r2SCAN predicts that D03 TaW3 has an energy of formation of -0.09 eV/atom.